First-principles data

Al4C2Fe3MnY2 (Fmmm, orthorhombic) was studied in MACE-MPA-0 (machine-learned potential), where its volume equals 14 Å³/atom. Cl4Fr2Pb (I4/mmm, tetragonal) was studied in DFT-PBEsol, where its mean electronic relative permittivity equals 3.355 and its long-wavelength refractive index (mean over directions) equals 1.832. CN3RuTi3 (Pmm2, orthorhombic) was studied in DFT (LDA) (remark: doubtful: it includes the strain energy of another functional's geometry), where its formation energy equals -1.5 eV/atom. Cd2MgZn3Se6 (P1) (on the lattice of Cd2MgZn3S6) was studied in DFT (r2SCAN), where its mean distance to the nearest neighbour equals 2.384 Å and its mean distance from the Se site to its 4 nearest neighbours equals 2.425 Å. Within r2SCAN+D3(BJ), MgS4Tl2 (R-3m, rhombohedral) (on the lattice of MgTl2Se4) is found to have a calculated smallest direct gap of 0.589 eV. Co2Fe8InSn (I4/mmm, tetragonal) was studied in DFT-PBEsol, where its volume equals 12 Å³/atom. B20 nickel monosilicide (+1.2% uniaxial strain along [001]) was studied in DFT (r2SCAN), where its density of states within about 0.2 eV of the Fermi level equals 0.307 states/eV per atom, its energy relative to the unstrained cell equals 0.531 meV/atom and its uniaxial stress, positive in tension equals 1.041 GPa. GaAl3N4 (P3m1) (+2.4% uniaxial strain along [0001]) was studied in DFT (r2SCAN), where its lowest optical phonon at the zone centre (negative if imaginary) equals 125.6 cm⁻¹, its mean lattice thermal conductivity at 300 K equals 149.6 W/(m K), its lattice thermal conductivity across the c axis at 300 K equals 183.2 W/(m K), its lattice thermal conductivity along the c axis at 300 K equals 82.29 W/(m K) and its mean lattice thermal conductivity at 300 K with a single isotope of each element equals 155.0 W/(m K).